| formula | symmetry | case | theory | remark | result |
|---|---|---|---|---|---|
| 4H-silicon carbide | #186 | P replacing C next to Ti replacing Si, 4H polytype, charge 0, spin 1/2, on the quasi-cubic site of C and the quasi-cubic site of Si, about Cs symmetry, nucleus: P with 3 Si at 2.15 to 2.16 Å and 1 Ti at 2.36 Å, part of the defect, 2.36 Å from the atom with the most spin | r²SCAN on HSE06 geometries | not fully relaxed | N↑ − N↓ in the atom's Voronoi cell 0.026 electrons |
| monoclinic hafnia | #14 | Lu replacing Hf next to Si replacing Hf, charge 0, spin 1/2, about C1 symmetry, nucleus: Lu with 7 O at 2.13 to 2.85 Å, part of the defect, 4.64 Å from the atom with the most spin | r²SCAN on HSE06 geometries | a lower, rearranged state exists | N↑ − N↓ in the atom's Voronoi cell 0.004 electrons |
| wurtzite AlN | P63mc | Li on Al's site next to a vacancy of N, charge -2, spin 1/2, about Cs symmetry, nucleus: Al with 3 N at 1.92 to 1.96 Å, 2.99 Å from the atom with the most spin, mean of 2 alike | DD-PBE0 on HSE06 geometries | - | N↑ − N↓ in the atom's Voronoi cell 0.154 electrons |
| HfZrO4 | Pc | W on Hf's site next to a vacancy of O, polar orthorhombic phase, Hf and Zr in alternate (001) planes, charge +1, spin 1/2, on the O site with 2 Hf and 2 Zr at a mean 2.19 Å, about C1 symmetry, nucleus: Zr with 6 O at 2.06 to 2.23 Å, 3.41 Å from the atom with the most spin | HSE06 | - | N↑ − N↓ in the atom's Voronoi cell -0.031 electrons; s-orbital spin population in the atom's PAW sphere -0.003 electrons; integrated p spin density inside the atomic PAW sphere -0.001 electrons; integrated d spin density inside the atomic PAW sphere -0.012 electrons |
| A-lanthana | - | Hf replacing La next to Hf replacing La, charge +1, spin 1/2, about C1 symmetry, nucleus: La with 7 O at 2.38 to 3.04 Å, 3.48 Å from the atom with the most spin, mean of 2 alike | r²SCAN on HSE06 geometries | this charge is never the stable one | N↑ − N↓ in the atom's Voronoi cell 0.108 electrons |
| bixbyite yttria | - | F replacing O next to N replacing O, charge +1, spin 1/2, about C1 symmetry, nucleus: Y with 5 O at 2.21 to 2.32 Å and 1 N at 2.48 Å, 2.48 Å from the atom with the most spin | HSE06 | - | N↑ − N↓ in the atom's Voronoi cell 0.035 electrons; s-orbital spin population in the atom's PAW sphere 0.003 electrons; integrated p spin density inside the atomic PAW sphere 0.033 electrons; integrated d spin density inside the atomic PAW sphere 0.026 electrons; f-electron spin density integrated over the atomic PAW sphere 0.008 electrons |
| monoclinic zirconium dioxide | #14 | Rh replacing Zr, charge +2, spin 3/2, about C1 symmetry, nucleus: Rh with 6 O at 1.83 to 2.13 Å, part of the defect and with the most spin | PBEsol on HSE06 geometries | a lower, rearranged state exists | N↑ − N↓ in the atom's Voronoi cell 1.117 electrons |
| beta-Si3N4 | P63/m | Os on Si's site, charge +2, spin 1, about Cs symmetry, nucleus: Os with 4 N at 1.81 to 1.89 Å, part of the defect and with the most spin | HSE06 | the ground state is unsure | N↑ − N↓ in the atom's Voronoi cell 1.043 electrons; s-orbital spin population in the atom's PAW sphere 0.055 electrons; integrated p spin density inside the atomic PAW sphere 0.009 electrons; integrated d spin density inside the atomic PAW sphere 1.026 electrons; f-electron spin density integrated over the atomic PAW sphere -0.004 electrons |
| silicon-I | - | S substitutional next to Ni in an interstitial position, charge +1, spin 1/2, about C1 symmetry, nucleus: Si with 4 Si at 2.34 to 2.35 Å, 5.23 Å from the atom with the most spin | r²SCAN on HSE06 geometries | - | N↑ − N↓ in the atom's Voronoi cell 0.017 electrons |
| rutile stannic oxide | #136 | Ca replacing Sn, charge 0, spin 1, about C2v symmetry, nucleus: Sn with 6 O at 1.96 to 2.14 Å, 2.14 Å from the atom with the most spin, mean of 2 alike | r²SCAN on HSE06 geometries | - | N↑ − N↓ in the atom's Voronoi cell -0.007 electrons |
| α-quartz SiO2 | P3221 | Zr on Si's site next to interstitial Cu, charge 0, spin 1/2, about C1 symmetry, nucleus: Cu with 3 O at 2.13 to 2.44 Å and 1 Zr at 2.61 Å, part of the defect and with the most spin | PBEsol on HSE06 geometries | this charge is never the stable one | N↑ − N↓ in the atom's Voronoi cell 0.416 electrons |
| BN | F-43m | Fe on B's site, charge 0, spin 5/2, about Td symmetry, nucleus: Fe with 4 N at 1.81 Å, part of the defect and with the most spin | r²SCAN on HSE06 geometries | - | N↑ − N↓ in the atom's Voronoi cell 3.792 electrons |
| ZB gallium(III) arsenide | - | Ta in an interstitial position, charge +2, spin 3/2, about Td symmetry, nucleus: Ga with 4 As at 2.37 to 2.54 Å and 1 Ta at 2.68 Å, 2.68 Å from the atom with the most spin, mean of 4 alike | PBEsol on HSE06 geometries | - | N↑ − N↓ in the atom's Voronoi cell 0.066 electrons |
| cubic diamond (carbon) | - | Au substitutional, charge 0, spin 3/2, about Td symmetry, nucleus: Au with 4 C at 1.91 Å, part of the defect and with the most spin | DD-PBE0 on HSE06 geometries | - | N↑ − N↓ in the atom's Voronoi cell 0.639 electrons |
| beta-Ga2O3 | C2/m | Cl on O's site next to Li on Ga's site, charge 0, spin 1/2, on the Ga site with 4 O at a mean 1.84 Å and the O site with 3 Ga at a mean 1.91 Å, about C1 symmetry, nucleus: Ga with 4 O at 1.83 to 1.86 Å, 3.22 Å from the atom with the most spin | PBEsol on HSE06 geometries | - | N↑ − N↓ in the atom's Voronoi cell -0.002 electrons |
| zinc-blende Si₀.₅Ge₀.₅ | - | Cr replacing Si, an ordered alloy, charge 0, spin 1, about Td symmetry, nucleus: Ge with 4 Si at 2.40 Å, 6.05 Å from the atom with the most spin, mean of 12 alike | PBEsol on HSE06 geometries | may be spin-contaminated | N↑ − N↓ in the atom's Voronoi cell -0.011 electrons |